* tetragonal BiOCl [No. 129]: r2SCAN+rVV10 mean Bader charge (Bi) 1.94 e, mean Bader charge (O) -1.24 e, mean Bader charge (Cl) -0.70 e
* InSb-IV [No. 63]: r2SCAN+rVV10 mean Bader charge (In) 0.42 e, mean Bader charge (Sb) -0.42 e
* Y3RuPt2InSn2 [Amm2]: r²SCAN mean Bader charge (Y) 1.73 e, mean Bader charge (Ru) -1.17 e, mean Bader charge (Pt) -1.85 e, mean Bader charge (In) -0.06 e, mean Bader charge (Sn) -0.13 e
* NpSb [No. 123]: r2SCAN+rVV10 mean Bader charge (Np) 1.16 e, mean Bader charge (Sb) -1.16 e
* Y<sub>4</sub>RuAu [No. 15]: r²SCAN mean Bader charge (Y) 1.28 e, mean Bader charge (Ru) -2.48 e, mean Bader charge (Au) -2.65 e
* CrFe4Pt [F-43m]: r²SCAN mean Bader charge (Cr) 0.83 e, mean Bader charge (Fe) 0.08 e, mean Bader charge (Pt) -1.17 e
* Fe<sub>2</sub>GeI<sub>8</sub> [No. 12]: r2SCAN+U+rVV10 mean Bader charge (Fe) 1.13 e, mean Bader charge (Ge) 0.76 e, mean Bader charge (I) -0.38 e
* Y4NiRh2 [R-3m]: r²SCAN mean Bader charge (Y) 1.50 e, mean Bader charge (Ni) -1.29 e, mean Bader charge (Rh) -2.35 e
* CaBiTaO<sub>5</sub> [No. 61]: r²SCAN mean Bader charge (Ca) 1.61 e, mean Bader charge (Bi) 1.94 e, mean Bader charge (Ta) 2.94 e, mean Bader charge (O) -1.30 e
* LaW<sub>4</sub>O<sub>12</sub> [No. 229]: r2SCAN+U mean Bader charge (La) 2.16 e, mean Bader charge (W) 3.02 e, mean Bader charge (O) -1.19 e
* Mg<sub>2</sub>Zn<sub>3</sub>Ga [No. 8]: r²SCAN mean Bader charge (Mg) 1.58 e, mean Bader charge (Zn) -0.74 e, mean Bader charge (Ga) -0.93 e
* Pb<sub>5</sub>Bi<sub>17</sub>O<sub>23</sub>(PO<sub>4</sub>)<sub>5</sub> [No. 8]: r²SCAN mean Bader charge (Pb) 1.43 e, mean Bader charge (Bi) 1.93 e, mean Bader charge (P) 3.85 e, mean Bader charge (O) -1.38 e